First-principles data

1. Ni2Co4Al3 (space group P-3m1): HSE06 volume 12.0 Å³ per atom
2. Au2Co2TeO6 (space group C2/m): r2SCAN net moment 0.55 μB per atom
3. Ni2Fe2Co2Pd (space group Pm), ordering with Pm symmetry, 42% of pairs unlike: r2SCAN density of states within about 0.4 eV of the Fermi level 0.904 states/eV per atom, spin polarisation near the Fermi level -70.90 %, largest spin moment on one atom 2.859 μB
4. Ag4Mg5Tl (space group P4/mmm), +1.5% isotropic strain within the (001) plane: r2SCAN reflectance at 589 nm 81.82 %, refractive index at 589 nm 1.115, extinction coefficient at 589 nm 4.478, refractive index at 193 nm 0.537, extinction coefficient at 193 nm 1.373
5. V2Pd3 (space group I4/mmm): RPA@r2SCAN energy of formation -0.27 eV per atom
6. CaPdO3 (space group P63/mmc), under 4 GPa: r2SCAN-L mean electron mass 0.91 electron masses
7. C12H12Se4 (space group C2/m), under 4.5 GPa: HSEsol theoretical smallest direct gap 2.051 eV
8. Nb6AlPb (space group Pm-3): PET-OMAD-S (machine-learned potential) energy of formation -0.05 eV per atom
9. Ge3Sn2SiN8 (space group Pm): PBEsol (remark: doubtful) hole mass (harmonic mean over directions) 4.298 m_e
10. In3BiTe4 (space group I4/mmm): RPA@r2SCAN energy of formation -0.28 eV per atom
11. Fe2Mn3Pt2Ni (space group Pmm2), -1.5% isotropic strain within the (001) plane: PBEsol lattice constant a 2.845 Å, lattice constant b 5.618 Å, lattice constant c 6.102 Å, density 12.35 g/cm³, mean distance to the nearest neighbour 2.452 Å, shortest distance from Pt to its first shell of neighbours 2.595 Å
12. NbNi5 (space group C2/m): r2SCAN energy of formation -0.16 eV per atom
13. In4NAs3 (space group P3m1), +3% uniaxial strain along [0001], other dimensions held: GFN1-xTB (tight binding) energy relative to the unstrained cell 6.948 meV/atom, uniaxial stress, positive in tension 2.749 GPa
14. AuRhGeS4 (space group Imma): PBEsol hole mass (harmonic mean over directions) 0.556 m_e, median energy of the optical transitions 2.843 eV
15. TaW3S5Te3 (space group P3m1), -1.5% isotropic strain within the (0001) plane: r2SCAN+D3(BJ) lattice constant a 3.289 Å, lattice constant c 26.07 Å, density 8.672 g/cm³, mean distance to the nearest neighbour 2.496 Å, shortest distance from Ta to its first shell of neighbours 2.455 Å, longest distance from Ta to its first shell of neighbours 2.462 Å
16. Ba4Sn3Ge9 (space group Cm), +0.8% uniaxial strain along [001]: PET-OMat-S (machine-learned potential) volume 27.3 Å³ per atom